When polar o-Hf0.5Zr0.5O2 with 3.12% of the cations replaced by Sr and 1.56% of the O sites left vacant as compensation (Zr16Hf15SrO63 SQS (one configuration), (001) film, in-plane strain -2% biaxial, single domain, long axis labelled 1, polarization axis labelled 3 with its sense taken from the fluorite parent) is calculated with r2SCAN+rVV10 (remark: not checked against measurements), the piezoelectric constant d33,f of a clamped film (along its normal) is -2.46 pm/V.

We ran r2SCAN+rVV10 on wurtzite-structure GaN with 16.7% of its cation sites occupied by Lu ((0001) film, +3% biaxial strain, one Ga40Lu8N48 SQS, single-domain) (remark: this method missed its lab check) and found that its piezoelectric constant d33,f of a clamped film (along its normal) is 7.80 pm/V.

When Ce-alloyed polar Pca2₁ ZrO2 with Ce on 12.5% of cation sites (Zr28Ce4O64 SQS (one configuration), (111) film, in-plane strain +2% biaxial, single domain, long axis labelled 1, polarization axis labelled 3 with its sense taken from the fluorite parent) is calculated with PBEsol (remark: not checked against measurements), the piezoelectric constant d33,f of a clamped film (along its normal) is -0.29 pm/V.

We ran LDA on polar o-ZrO2 with 6.25% of the cations replaced by Sc and 1.56% of the O sites left vacant as compensation (Zr30Sc2O63 SQS (one configuration), (001) film, in-plane strain -3% biaxial, single domain, long axis labelled 1, polarization axis labelled 3 with its sense taken from the fluorite parent) (remark: not checked against measurements; functionals disagree widely) and found that its piezoelectric constant d33,f of a clamped film (along its normal) is -1.27 pm/V.

When polar o-Hf0.5Zr0.5O2 with 12.5% of the cations replaced by La and 3.12% of the O sites left vacant as compensation (Hf14Zr14La4O62 SQS (one configuration), (111) film, in-plane strain 0% biaxial, single domain, long axis labelled 1, polarization axis labelled 3 with its sense taken from the fluorite parent) is calculated with LDA (remark: not checked against measurements; the polar phase is strongly distorted; functionals disagree widely), the piezoelectric constant d33,f of a clamped film (along its normal) is -1.42 pm/V.

When Ga,Nb-codoped polar orthorhombic HfO2 (Pca2₁) with 12.5% Ga and 12.5% Nb on the cation sites (zero external stress, one Hf24Ga4Nb4O64 SQS supercell, one domain, index 1 for the long axis and 3 for the polar axis, pointing along P relative to fluorite) is calculated with r2SCAN (remark: not checked against measurements; functionals disagree widely), the piezoelectric constant d33,f of a clamped film (along c) is -8.35 pm/V.

We ran r2SCAN+rVV10 on polar orthorhombic (Pca21) HfO2 with Al on 6.25% of the cation sites, Ti on 3.12% of the cation sites and compensating vacancies on 1.56% of the O sites (stress-free, one quasi-random Hf29Al2TiO63 cell, single domain, axis 1 the long one and 3 along the polarization as counted from fluorite) (remark: not checked against measurements) and found that its piezoelectric constant d33,f of a clamped film (along c) is -3.95 pm/V.

We ran r2SCAN+rVV10 on Zn/Hf co-substituted wurtzite AlN with cation-site fractions of 16.7% Zn and 16.7% Hf ((0001) film, -1% biaxial strain, one Al32Zn8Hf8N48 SQS, single-domain) (remark: this method missed its lab check) and found that its piezoelectric constant d33,f of a clamped film (along its normal) is 6.41 pm/V.

We ran r2SCAN+rVV10 on Ce-alloyed polar Pca2₁ Hf0.5Zr0.5O2 with Ce on 12.5% of cation sites (Hf14Zr14Ce4O64 SQS (one configuration), (111) film, in-plane strain +2% biaxial, single domain, long axis labelled 1, polarization axis labelled 3 with its sense taken from the fluorite parent) (remark: not checked against measurements) and found that its piezoelectric constant d33,f of a clamped film (along its normal) is -1.43 pm/V.

We ran PBEsol on AlN in the B4 (wurtzite) structure ((0001) film, -2% biaxial strain, single-domain) (remark: not checked against measurements) and found that its piezoelectric constant d33,f of a clamped film (along its normal) is 3.00 pm/V.

We ran r2SCAN+rVV10 on Ti-alloyed polar Pca2₁ Hf0.5Zr0.5O2 with Ti on 6.25% of cation sites (Hf15Zr15Ti2O64 SQS (one configuration), (001) film, in-plane strain -3% biaxial, single domain, long axis labelled 1, polarization axis labelled 3 with its sense taken from the fluorite parent) (remark: not checked against measurements; functionals disagree widely) and found that its piezoelectric constant d33,f of a clamped film (along its normal) is -0.99 pm/V.

We ran r2SCAN+rVV10 on polar orthorhombic (Pca21) ZrO2 with In on 6.25% of the cation sites and compensating vacancies on 1.56% of the O sites ((001) film at -2% biaxial strain, one quasi-random Zr30In2O63 cell, single domain, axis 1 the long one and 3 along the polarization as counted from fluorite) (remark: not checked against measurements; functionals disagree widely) and found that its piezoelectric constant d33,f of a clamped film (along its normal) is -1.77 pm/V.

We ran r2SCAN+rVV10 on polar o-HfO2 with 6.25% of the cations replaced by Gd and 1.56% of the O sites left vacant as compensation (Hf30Gd2O63 SQS (one configuration), (111) film, in-plane strain 0% biaxial, single domain, long axis labelled 1, polarization axis labelled 3 with its sense taken from the fluorite parent) (remark: not checked against measurements) and found that its piezoelectric constant d33,f of a clamped film (along its normal) is -2.08 pm/V.

We ran PBEsol on Ce-alloyed polar Pca2₁ HfO2 with Ce on 6.25% of cation sites (Hf30Ce2O64 SQS (one configuration), (001) film, in-plane strain 0% biaxial, single domain, long axis labelled 1, polarization axis labelled 3 with its sense taken from the fluorite parent) (remark: not checked against measurements) and found that its piezoelectric constant d33,f of a clamped film (along its normal) is -3.73 pm/V.

We ran LDA on wurtzite GaN with La on 33.3% of the cation sites ((0001) film at +2% biaxial strain, one quasi-random Ga32La16N48 cell, single domain) (remark: the same calculation in r2SCAN+rVV10 missed its lab check; functionals disagree widely) and found that its piezoelectric constant d33,f of a clamped film (along its normal) is 7.67 pm/V.

When wurtzite AlN with Mg on 8.33% of the cation sites and Hf on 8.33% of the cation sites ((0001) film at -1% biaxial strain, one quasi-random Al40Mg4Hf4N48 cell, single domain) is calculated with r2SCAN+rVV10 (remark: this method missed its lab check), the piezoelectric constant d33,f of a clamped film (along its normal) is 5.06 pm/V.